formula & space group & system & method & remark & result \\
\hline
monoclinic hafnium(IV) oxide & - & Fe_i defect, net spin moment: 4 μB for charge +2, 3 μB for charge +1 & DFT-r2SCAN & the spin is unsure; this method missed its lab check & E(+2/+1) - E_VBM 2.55 eV; E_CBM - E(+2/+1) 2.03 eV \\
β-Ga2O3:Ta (C2/m) with [Ta] = 1.6×10²¹ cm⁻³ (4.17% of the Ga sites) & - & ordered neutral dopants, site CN = 6 (O neighbors), undoped-host lattice (r2SCAN), site sym. m, w/o SOC & LAK on r2SCAN geometries & the same calculation in HSE06 missed its lab check & optical mass for E ∥ a in the rigid-band model of the undoped crystal at matched electron density 0.498 m0; m*_opt along b (rigid-band model of the undoped host at the same electron density) 0.478 m0; conductivity effective mass normal to a and b for the undoped host with rigid bands filled to the same electron concentration 0.475 m0 \\
the reaction Rh(hfac)(CO)2* → Rh(hfac)(CO)* + CO* on Rh(111) precovered with 5.7 NH per nm² & - & 1.57 nm² cell, hfac: hexafluoroacetylacetonate & harmonic transition-state theory on optB88-vdW//rev-vdW-DF2 & the same calculation in rev-vdW-DF2 missed its lab check on clean surfaces' barriers; may be too fast, as any rise to the separated fragments isn't counted & log10(kf/s⁻¹) at 200 °C 9.3; log10(kf/s⁻¹) at 300 °C 10.0; log10(kf/s⁻¹) at 400 °C 10.5; base-10 logarithm of the reaction probability per incident gas molecule at 300 °C, if not blocked by the layer 0.0 \\
In2O3 (amorphous) & - & O atom (bonded to 4 In; 3.18 Å from the defect) at interstitial H (charge +1; as a hydroxyl; nearest metals In at 2.6 Å, In at 2.6 Å, In at 2.6 Å, In at 2.7 Å and In at 2.8 Å) & DFT-r2SCAN & not checked against measurements; a learned potential made the glass; without the cell's charged background, about 0.2 eV higher per unit of positive charge; with the core hole its sign may differ & O 1s binding energy shift in the initial-state approximation, relative to the O mean in the pristine film 0.08 eV; initial-state O 1s core-level shift (CLS) from the same atom's binding energy in the pristine structure 0.07 eV \\
Cu growth on Cu(111) by thermal ALD from Cu(cyclopentadienyl)(P(CH3)3) and then N2H4 & - & doses: 10 Pa for 2 s then 100 Pa for 10 s, with 5 s purges & a mean-field microkinetic model on RPBE//rev-vdW-DF2 (worse than guessing on published processes) & this model missed its lab check; the precursor already loosens a ligand as it lands; the model has no sink for the precursor's carbon, so any that stays limits growth; no growth of Cu; that may be false, as this functional puts deposition too far uphill & net GPC (Cu, 100 °C) 0.00 atoms/nm²; net GPC (Cu, 200 °C) 0.00 atoms/nm²; net GPC (Cu, 300 °C) 0.00 atoms/nm²; net GPC (Cu, 400 °C) 0.0099 atoms/nm² \\
clean AlN(10-10) surface & - & etch step CH2F2(g) → CH2 (on 1 N) + 2 F (each on 1 Al), with the surface's Al-N formed, and Al-N parted (CH2F2 breaking its C-F bond), 0.93 nm² supercell & r2SCAN+rVV10 & not checked against measurements; crowded by its periodic images & activation energy Ea with respect to the adsorbed reactant state 0.91 eV; ETS (relative to separated reactants) -0.10 eV; reverse barrier 5.60 eV \\
HF-induced splitting of Si(OH)F2-OSiH3 (SiO2 model cluster) at its Si–O bond under aqueous conditions & - & +1 explicit H2O, [etchant] = 1 M, associative route & r2SCAN-D4/SMD//B3LYP-D4 & this method missed its lab check; a structure keeps a stray imaginary mode & fourth transition-state free energy with respect to infinitely separated reactants (silicon–oxygen bond cleavage, 25 °C) 24.6 kJ mol⁻¹ \\
amorphous oxide with a metal composition of In:Ga:Zn = 1:1:2 & - & O atom (of those within 4 Å) whose 1s level changes most at an O vacancy (charge +2) & DFT-r2SCAN & such values missed their lab check; a learned potential made the glass; some sites aren't minima in HSE06; most sites include a lasting rearrangement of the glass & unsigned ¹⁷O QCC (C_Q), avg. of 35 sites 3.37 MHz; ¹⁷O NMR quadrupolar coupling magnitude abs(C_Q), lowest of 35 sites 1.57 MHz; ¹⁷O NMR quadrupolar coupling magnitude abs(C_Q), highest of 35 sites 6.44 MHz; ¹⁷O NQCC (C_Q) magnitude scatter (1σ, N = 35 sites) 1.29 MHz; mean absolute nuclear quadrupole coupling constant C_Q of oxygen-17 across the 3 sites bonded to 1 gallium and 2 zinc neighbours 4.49 MHz; mean absolute nuclear quadrupole coupling constant C_Q of oxygen-17 across the 5 sites bonded to 1 gallium and 3 zinc neighbours 2.58 MHz \\
tungsten(IV) sulfide (WS2) & - & struck W lattice atom, 2H polytype (6 S neighbours), 150-atom box at 0 K on the r2SCAN+rVV10 lattice, knock-on velocity parallel to [1 -0.71 -0.29 -0.73], 24° from head-on at a bonded neighbour, clearing the S atom 2.2 Å ahead by 1.0 Å, single 18.8 eV knock-on run & PBEsol on r2SCAN geometries & not checked against measurements & highest potential energy of any trajectory frame, referenced to the ideal crystal 14.99 eV \\
gaseous SiHEt3 & - & name: triethylsilane & G0W0@ωB97X-D3(BJ)//ωB97X-D3(BJ) & - & binding energy of occupied level 1 counted down from the HOMO, degenerate levels counted once 10.3 eV; binding energy of occupied level 2 counted down from the HOMO, degenerate levels counted once 11.1 eV; binding energy of occupied level 3 counted down from the HOMO, degenerate levels counted once 12.4 eV; binding energy of occupied level 4 counted down from the HOMO, degenerate levels counted once 12.7 eV; binding energy of occupied level 5 counted down from the HOMO, degenerate levels counted once 12.9 eV; binding energy of occupied level 6 counted down from the HOMO, degenerate levels counted once 13.3 eV \\
GaAlAs2 (P-4m2) with Te on 3.12% of the As sites (6.8×10²⁰ cm⁻³) & - & ordered alloy, periodic array of neutral dopants, at the undoped r2SCAN lattice, no spin-orbit coupling & TASK on r2SCAN geometries & the same calculation in HSE06 missed its lab check & calculated electron-induced band gap change in the pristine host (jellium model, equal carrier density) -0.017 eV \\
a free-standing (210) film of 8 cation layers cut from antipolar orthorhombic (Pbca) Hf0.5Zr0.5O2 & - & indexed on a 10.0 × 5.2 × 5.1 Å cell, Hf and Zr in alternate planes, with 3 H2O taken up on each face per 73 Å² cell & r2SCAN+rVV10 & not checked against measurements; sensitive to the arrangement of H & effective coordination number CN_eff for cation plane 7, starting from the termination with the higher vacuum level 6.8; effective coordination number CN_eff for cation plane 8, starting from the termination with the higher vacuum level 5.9 \\
cubic trimolybdenum silicide (Mo3Si) & Pm-3n & vacancy-mediated migration of nickel, on the Mo sublattice, in a pair with one Mo vacancy & optB86b-vdW on r2SCAN geometries & the same calculation in r2SCAN missed its lab check; an upper bound & Ea for diffusion at constant cv 1.56 eV \\
tetragonal tantalum trialuminide (TaAl3) & I4/mmm & D022 structure, shear on the (001) plane in the [010] direction, remaining stresses relaxed to zero & DFT-r2SCAN & not checked against measurements; approximate; only a few wavevectors were tested & ideal strength (true stress, limited by phonon instability) 18.2 GPa; engineering shear strain at the onset of instability 21.4 % \\
gaseous TiCpBr & - & name: bromo(cyclopentadienyl)titanium & G0W0@ωB97X-D3(BJ)//ωB97X-D3(BJ) & not checked against measurements & binding energy of occupied level 13 counted down from the HOMO, degenerate levels counted once 22.5 eV; binding energy of occupied level 14 counted down from the HOMO, degenerate levels counted once 23.1 eV; binding energy of occupied level 15 counted down from the HOMO, degenerate levels counted once 27.5 eV \\
B-diniobium pentoxide & C2/c & Fe_i defect & DFT-HSE06 & a lower state may be missing; this method missed its lab check on levels & spectral width of the emission at T = 300 K (h⁺ capture, initial q = +2) 0.70 eV \\
amorphous InGaZnO4 of low density (5.24 g/cm³) & - & O atom (bonded to 1 In, 1 Ga and 2 Zn; 3.52 Å from the defect) at an O vacancy with one H 2.3 Å away (charge +1; as H on metal; the missing O was bonded to 1 In, 1 Ga and 1 Zn; the metals nearest to the vacant site are In at 2.1 Å, Zn at 2.4 Å, Ga at 3.3 Å, In at 3.5 Å and Zn at 3.7 Å) & DFT-r2SCAN & not checked against measurements; a learned potential made the glass; includes a lasting rearrangement of the glass; without the cell's charged background, about 0.2 eV higher per unit of positive charge; with the core hole its sign may differ & O 1s binding energy shift in the initial-state approximation, relative to the O mean in the pristine film -0.04 eV; initial-state O 1s core-level shift (CLS) from the same atom's binding energy in the pristine structure 0.14 eV \\
α-cristobalite SiO2(101) with 4.9 single silanols per nm² & - & band of the Hf-O stretch of OH bonded to Hf (one mode per cell) at the reacting site after the step Hf-O-H* + ZnEt2 → Hf-O-ZnEt* + C2H6 (earlier: HfCl4 binds at O-H and loses Cl as HCl, then H2O replaces the grafted group's Cl with OH, releasing HCl (three times)), 1.6 nm² cell & DFT-PBEsol & such values missed their lab check in r2SCAN+rVV10; another conformer than in r2SCAN+rVV10; the product may have lower forms; less sure, as it couples to atoms that were held & ω_harm 605 cm-1 \\
the aqueous cleavage of the Ta-N bond of TaO(OH)2-NHTaO(OH)2 (a cluster model of the oxidised surface of a nitride of Ta) by HCl & - & 3 further explicit waters, etchant at 1 mol/L, its parts already together, a path on which the metal first binds the new group & r2SCAN-D4/SMD//B3LYP-D4 & this method missed its lab check; the metal has fewer neighbors than in many solids, so may react far more easily than its film; the metal may hold too few waters; ωB97M-V's barriers on metals are below measured ones; forms with a further bridge, which can be much lower, were left out & Gibbs free energy barrier at 25 °C (largest rise from the reactants or any preceding minimum) 47.3 kJ mol⁻¹; log10 of the Eyring rate constant per bond (s⁻¹) at 25 °C and 1 M preassociated etchant 4.5 \\
Ge(100)-(2×1):H with one H bonded to each Ge of every dimer & - & band of the skeletal bend at N bonded to two C and Hf (mixed with the torsion of CH3 bonded to C; skeletal bend at Hf bonded to Ge and three N; the lower in wavenumber of 2 such; one mode per cell) at the reacting site after the step Ge-H* + Hf(NEtMe)4 → Ge-Hf(NEtMe)3* + HNEtMe, 1.3 nm² supercell & DFT-PBEsol & not checked against measurements; the product may have lower forms & surface-normal component of the infrared intensity per cell 0.0 km/mol \\
interstitial Sc atom in amorphous hydrogenated silicon nitride, a-SiN:H, containing 20 at.% H & - & lowest-energy site per supercell, averaged over supercells & DD-PBE0 on r2SCAN geometries & not checked against measurements; the glass is a bond-switching model; the guest binds to a flaw of the glass in some cells & E(+3/+1) - E_VBM 1.97 eV; E(+1/0) - E_VBM 4.19 eV \\
cubic indium monophosphide (InP) & F-43m & substitutional Si on the In site at the P core of the Lomer edge dislocation, Burgers vector 1/2⟨110⟩, line along ⟨110⟩, glide plane (001), core structure: 5/7 ring, one defect per 16.7 Å of line & HSE06 on r2SCAN geometries & the same calculation in r2SCAN missed its lab check in Si; includes the potential of a charged line, which depends on the cell; the crystal between the cell's cores is strongly sheared & Eb to the dislocation (q = +1, Eb > 0 attractive) 0.84 eV \\
the reaction Ir(MeCp)(chd)* → Ir(MeCp)* + chd* on Ir(211) precovered with 1.6 (MeCp) per nm² & - & 1.82 nm² cell, chd: 1,3-cyclohexadiene & optB88-vdW//rev-vdW-DF2 & the same calculation in rev-vdW-DF2 missed its lab check on clean surfaces' barriers; an adsorbate's ring lies on the surface, and has nearly left its metal & Ea from the adsorbed reactant 1.19 eV \\
non-crystalline Ga-Zn oxide of metal composition Ga:Zn = 1:5 & - & O atom (bonded to 4 Zn; 3.86 Å from the defect) at interstitial H (charge -1; as a hydroxyl; nearest metals Zn at 2.5 Å, Zn at 2.5 Å, Zn at 2.8 Å, Zn at 2.9 Å and Ga at 3.0 Å) & DFT-r2SCAN & such values missed their lab check; a learned potential made the glass; metals trap two of the electrons, and in HSE06 such forms are almost never as stable as charge +1; includes a lasting rearrangement of the glass & C_Q(¹⁷O) 3.12 MHz; ηQ 0.23 \\